First-principles data

## AlTeZr₃ in Cmcm
LDA results
atomic volume: 23.1 Å^3/atom

## CoMnSi₂Zr in I-4m2
PBEsol results
atomic volume: 13.6 Å^3/atom